decomposition of surface-bound C2H5 to surface-bound C2H4 and hydrogen adatom on Ru(0001) by rev-vdW-DF2 (remark: not checked against measurements) => reaction energy for separately adsorbed reactants and products -0.46 eV